Computed values

Tl2PtBr2Cl4 [I4/mmm, tetragonal] by r2SCAN+rVV10 => r.m.s. amplitude of thermal vibration of Tl along the c-axis at T = 298 K 0.213 Å, rms thermal displacement of Tl atoms normal to the c axis at 298 K 0.183 Å, r.m.s. amplitude of thermal vibration of Pt along the c-axis at T = 298 K 0.110 Å, rms thermal displacement of Pt atoms normal to the c axis at 298 K 0.109 Å, r.m.s. amplitude of thermal vibration of Br along the c-axis at T = 298 K 0.116 Å, rms thermal displacement of Br atoms normal to the c axis at 298 K 0.170 Å